{"compound": "pristine ruthenium (0001) substrate", "system": "S atom (bonded to 2 H, and to 2 Ru of the surface) of intact adsorbed H2S, θ = 0.99 nm⁻²", "method": "PBEsol ΔSCF on r²SCAN+rVV10 geometries", "remark": "at best metastable, as a reacted form is lower", "S 2p3/2 binding energy (referenced to the Fermi level, calibrated to one measured line) [eV]": 164.15}
{"compound": "H elimination from adsorbed cyclo[C(CHCH₂)CHCHCHCH] to adsorbed cyclo[C(CHCH)CHCHCHCH] plus adsorbed H on the Al-terminated RuAl(100) surface", "method": "harmonic transition-state theory on rev-vdW-DF2", "remark": "this method missed its lab check on barriers", "log10 of the forward rate constant in s⁻¹ at 200 °C": 0.7, "log10 of the forward rate constant in s⁻¹ at 300 °C": 2.9, "log10 of the forward rate constant in s⁻¹ at 400 °C": 4.5, "log10(k_rev/s⁻¹) at 300 °C, per site at unit coverages": 7.5}